Simulation summary

Q: What does r2SCAN with spin-orbit coupling give for Cu3GaTe2I2 (space group P-4m2)?
A: The linear coefficient of the valence edge's spin splitting in r2SCAN is 0.18 eV Å and the valley splitting of the valence edge in r2SCAN is 0.000 meV.

Q: What does r2SCAN with spin-orbit coupling give for TlSb2O3I (space group R3)?
A: The linear coefficient of the valence edge's spin splitting in r2SCAN is 0.18 eV Å and the valley splitting of the valence edge in r2SCAN is 0.000 meV.

Q: What does r2SCAN with spin-orbit coupling give for BiInSe2I (space group R3m)?
A: The linear coefficient of the valence edge's spin splitting in r2SCAN is 0.63 eV Å and the valley splitting of the valence edge in r2SCAN is 0.000 meV.